Calculated properties

a-Si3N4 with an areal density of 4.3 per nm² for NH2 and 4.3 per nm² for NH, reaction [C5H9O2]* + MoCl5 → Cl* + [C5H9O2]MoCl4 at a full inhibitor layer of pivalic acid (bound by tBuCOOH + NH2* → C5H9O2* + NH3; 3.4 per nm²), 10 Pa gas pressure, 1.16 nm² cell / transition-state theory on rev-vdW-DF2//r²SCAN+rVV10 (remark: not checked against measurements; from a constrained structure, not a true saddle; its edge-sharing tetrahedra may be unusually reactive; one patch of a glass that a learned potential made; the slab has a lower form; with estimated vibrations) / Arrhenius activation energy of the reaction from the adsorbed state at 400 °C: 5.57 eV / log10 of the rate constant from the adsorbed state in s⁻¹ at 400 °C: -31.1 / log10 of the fraction of impinging molecules that react at 400 °C: -45.0